Computed values

Within r2SCAN+U, barium vanadium oxide (Ba3V2O7) [No. 139] is found to have a calculated least direct gap of 0.77 eV.